Computed values

PBEsol+DMFT gives Au at the Co position (16-fold site) in ZrCo<sub>5</sub> [F-43m] (1 in 20) a max. long-lived d moment (PM state) of 1.579 μ_B and a maximum short-time (τ = 0) d-shell moment of 1.854 μ_B.
PBEsol+DMFT predicts that the (0001) facet of trimanganese dinitride (Mn<sub>3</sub>N<sub>2</sub>) [R-3c] (6.8 Å film) has a max. long-lived d moment (PM state) of 4.018 μ_B and a maximum short-time (τ = 0) d-shell moment of 4.160 μ_B.
PBEsol+DMFT gives Ag at the Ge position in Heusler FeCo<sub>2</sub>Ge [Fm-3m] (1 in 8) a max. long-lived d moment (PM state) of 2.594 μ_B and a maximum short-time (τ = 0) d-shell moment of 2.779 μ_B.
PBEsol+DMFT predicts that Heusler FeCo<sub>2</sub>Ga has a max. long-lived d moment (PM state) of 2.602 μ_B and a maximum short-time (τ = 0) d-shell moment of 2.802 μ_B.
PBEsol+DMFT gives a (010)-oriented MgTiAu<sub>4</sub> surface [Cmmm] (8.6 Å film) a max. long-lived d moment (PM state) of 0.636 μ_B, a maximum short-time (τ = 0) d-shell moment of 1.762 μ_B and a quasiparticle mass renormalization of 1.361.
PBEsol+DMFT predicts that Ti<sub>2</sub>VCN<sub>2</sub> [I4mm] has a max. long-lived d moment (PM state) of 0.883 μ_B and a maximum short-time (τ = 0) d-shell moment of 1.960 μ_B.
PBEsol+DMFT predicts that a neutral Sb vacancy in PdSbF<sub>6</sub> [Fm-3m] (32-atom cell) has a max. long-lived d moment (PM state) of 1.909 μ_B and a maximum short-time (τ = 0) d-shell moment of 1.933 μ_B.
PBEsol+DMFT gives MnNi<sub>3</sub>Zn<sub>2</sub> [P-3m1] a max. long-lived d moment (PM state) of 3.454 μ_B and a maximum short-time (τ = 0) d-shell moment of 3.611 μ_B.
PBEsol+DMFT gives VPtGa [I4mm] a max. long-lived d moment (PM state) of 0.439 μ_B, a maximum short-time (τ = 0) d-shell moment of 1.932 μ_B and a quasiparticle mass renormalization of 1.405.
PBEsol+DMFT predicts that Zr6CrN7 [R-3m] has a max. long-lived d moment (PM state) of 2.432 μ_B and a maximum short-time (τ = 0) d-shell moment of 2.769 μ_B.
PBEsol+DMFT gives Mn<sub>2</sub>RuZnN [P4/mmm] a max. long-lived d moment (PM state) of 2.324 μ_B and a maximum short-time (τ = 0) d-shell moment of 2.841 μ_B.
PBEsol+DMFT predicts that MnPt<sub>4</sub>Ni<sub>4</sub> [I4/mmm] has a max. long-lived d moment (PM state) of 3.655 μ_B and a maximum short-time (τ = 0) d-shell moment of 3.808 μ_B.
PBEsol+DMFT gives the (110) K₂MnH₆ surface [Fm3̄m, No. 225] (t_film = 8.6 Å) a max. long-lived d moment (PM state) of 3.275 μ_B and a maximum short-time (τ = 0) d-shell moment of 3.437 μ_B.
PBEsol+DMFT gives a (110)-oriented Ti<sub>5</sub>Mn<sub>4</sub>Co surface [P4/mmm] (4.2 Å film) a max. long-lived d moment (PM state) of 2.140 μ_B, a maximum short-time (τ = 0) d-shell moment of 2.830 μ_B and a quasiparticle mass renormalization of 2.838.
PBEsol+DMFT gives a (001)-oriented RuIr surface [Pmma] (9.4 Å film) a max. long-lived d moment (PM state) of 0.271 μ_B, a maximum short-time (τ = 0) d-shell moment of 1.616 μ_B and a quasiparticle mass renormalization of 1.163.
PBEsol+DMFT gives VRh<sub>2</sub>Ga [I4/mmm] a max. long-lived d moment (PM state) of 0.582 μ_B, a maximum short-time (τ = 0) d-shell moment of 1.874 μ_B and a quasiparticle mass renormalization of 1.428.
PBEsol+DMFT gives Br at the Te position in WMo<sub>3</sub>Se<sub>6</sub>Te<sub>2</sub> [Pmm2] (1 in 4) a max. long-lived d moment (PM state) of 0.198 μ_B and a maximum short-time (τ = 0) d-shell moment of 1.788 μ_B.
PBEsol+DMFT gives NiAgF<sub>2</sub> [R-3m] a max. long-lived d moment (PM state) of 1.938 μ_B and a maximum short-time (τ = 0) d-shell moment of 1.954 μ_B.
PBEsol+DMFT predicts that NbMn<sub>4</sub>P<sub>2</sub> [P4<sub>2</sub>/mnm] has a max. long-lived d moment (PM state) of 0.418 μ_B, a maximum short-time (τ = 0) d-shell moment of 1.980 μ_B and a quasiparticle mass renormalization of 1.508.
PBEsol+DMFT gives B₄CrLa [Cmmm] a max. long-lived d moment (PM state) of 0.194 μ_B, a maximum short-time (τ = 0) d-shell moment of 1.929 μ_B and a quasiparticle mass renormalization of 1.224.
PBEsol+DMFT predicts that Ta at the Mn position in MnGa<sub>4</sub> [R-3m] (1 in 6) has a max. long-lived d moment (PM state) of 0.553 μ_B and a maximum short-time (τ = 0) d-shell moment of 1.968 μ_B.
PBEsol+DMFT predicts that BaRuP [P4/nmm] has a max. long-lived d moment (PM state) of 0.043 μ_B, a maximum short-time (τ = 0) d-shell moment of 1.425 μ_B and a quasiparticle mass renormalization of 1.042.
PBEsol+DMFT predicts that YTi2Ga2 [I4/mmm] has a max. long-lived d moment (PM state) of 0.511 μ_B, a maximum short-time (τ = 0) d-shell moment of 1.707 μ_B and a quasiparticle mass renormalization of 1.441.
PBEsol+DMFT predicts that Y substituting for Ca in Ca2Nb2O7 [Fd-3m] (1 in 8) has a max. long-lived d moment (PM state) of 0.208 μ_B and a maximum short-time (τ = 0) d-shell moment of 1.368 μ_B.